[HSE06] interstitial-type O defect near the boundary of non-crystalline HfO2 on non-crystalline In2O3, 1.0 Å into the amorphous In2O3 from interface 1, bonded to 1 Hf + 2 In at charge +2, bonded to 2 Hf + 2 In at charge -2 (remark: one site in one model; one charge is only metastable; the glass itself may hold the carrier; the defect moves or rebonds away from this site; not converged with the cell's size; its depth differs with its charge; this method missed its lab check): 0/-1 trap level above the valence band edge of amorphous In2O3 = 2.19 eV, conduction band minimum of amorphous In2O3 minus the (0/-1) charge transition level = -0.15 eV, 0/-1 trap level above the valence band edge of amorphous HfO2 = 2.47 eV, conduction band minimum of amorphous HfO2 minus the (0/-1) charge transition level = 3.09 eV